DFT results

crystal	space group	case	theory	remark	activation energy of diffusion at a fixed vacancy concentration [eV]
hexagonal niobium diboride	P6/mmm, No. 191	zirconium diffusion by exchange with a vacancy, substitutional on the Nb site, paired with V_Nb	PBEsol on r2SCAN geometries	the same calculation in r2SCAN missed its lab check	6.33
cubic ScAl	Pm-3m, No. 221	palladium diffusion by exchange with a vacancy, substitutional on the Al site, paired with V_Al	r²SCAN	this method missed its lab check; the whole cell distorts, so it may depend on the cell's size; an upper bound	2.58
cubic OsAl	Pm-3m, No. 221	molybdenum diffusion by exchange with a vacancy, substitutional on the Al site, paired with V_Al	r²SCAN	this method missed its lab check	5.15
TiTaN2	I41/amd	Ga migration by the vacancy mechanism, an ordered alloy, on N's site, paired with a vacancy of N	r²SCAN	this method missed its lab check	2.39
cubic trimolybdenum silicide	Pm-3n, No. 223	hafnium diffusion by exchange with a vacancy, substitutional on the Mo site, paired with V_Mo	RPBE on r2SCAN geometries	the same calculation in r2SCAN missed its lab check	2.86
cubic titanium(IV) carbide	Fm-3m, No. 225	scandium diffusion by exchange with a vacancy, substitutional on the Ti site, paired with V_Ti	PBEsol on r2SCAN geometries	the same calculation in r2SCAN missed its lab check; an upper bound; a lower path may be missing	6.13
hexagonal zirconium boride	P6/mmm, No. 191	germanium diffusion by exchange with a vacancy, substitutional on the Zr site, paired with V_Zr	PBEsol on r2SCAN geometries	the same calculation in r2SCAN missed its lab check; may not be converged with the cell's size	3.96
Ta2C	P-3m1	Bi migration by the vacancy mechanism, on Ta's site, paired with a vacancy of Ta	PBEsol on r2SCAN geometries	the same calculation in r2SCAN missed its lab check	2.90
orthorhombic titanium monosilicide	Pnma, No. 62	zirconium diffusion by exchange with a vacancy, on the Ti site, paired with a V_Ti, axes b < c < a	r²SCAN	this method missed its lab check	3.42
orthorhombic iridium monosilicide	Pnma, No. 62	tungsten diffusion by exchange with a vacancy, Ir-substitutional, in a pair with V_Ir, axes chosen so that c > a > b	r²SCAN	this method missed its lab check; a lower path may be missing	2.95
Pd2Si	P-62m	Bi migration by the vacancy mechanism, on Pd's site, paired with a vacancy of Pd	RPBE on r2SCAN geometries	the same calculation in r2SCAN missed its lab check	0.73
orthorhombic molybdenum hemicarbide	Pbcn, No. 60	indium diffusion by exchange with a vacancy, on the Mo site, paired with a V_Mo, axes a < c < b	r²SCAN	this method missed its lab check	2.43
hexagonal vanadium(III) nitride	P-6m2, No. 187	platinum diffusion by exchange with a vacancy, substitutional on the N site, paired with V_N	RPBE on r2SCAN geometries	the same calculation in r2SCAN missed its lab check; may not be converged with the cell's size; an upper bound	2.26
HfC	Fm-3m	Mo migration by the vacancy mechanism, on Hf's site, paired with a vacancy of Hf	RPBE on r2SCAN geometries	the same calculation in r2SCAN missed its lab check; a lower path may be missing	4.65
AuAl2	Fm-3m	La migration by the vacancy mechanism, on Al's site, paired with a vacancy of Al	RPBE on r2SCAN geometries	the same calculation in r2SCAN missed its lab check; an upper bound	-0.41
Nb2N	P-31m	Mn migration by the vacancy mechanism, on Nb's site, paired with a vacancy of Nb	r²SCAN	this method missed its lab check	2.84
orthorhombic rhodium monosilicide	Pnma, No. 62	chromium diffusion by exchange with a vacancy, Rh-substitutional, in a pair with V_Rh, axes chosen so that c > a > b	r²SCAN	this method missed its lab check; an upper bound	2.88
trigonal tantalum heminitride	P-31m, No. 162	germanium diffusion by exchange with a vacancy, substitutional on the Ta site, paired with V_Ta	RPBE on r2SCAN geometries	the same calculation in r2SCAN missed its lab check	2.62
trigonal Ni2Al3	P-3m1, No. 164	cobalt diffusion by exchange with a vacancy, substitutional on the Al site, paired with V_Al	optB86b-vdW on r2SCAN geometries	the same calculation in r2SCAN missed its lab check; an upper bound	0.66
hexagonal tantalum diboride	P6/mmm, No. 191	rhodium diffusion by exchange with a vacancy, substitutional on the Ta site, paired with V_Ta	PBEsol on r2SCAN geometries	the same calculation in r2SCAN missed its lab check	4.92
ZrN	Fm-3m	Y migration by the vacancy mechanism, on Zr's site, paired with a vacancy of Zr	r²SCAN	this method missed its lab check	4.35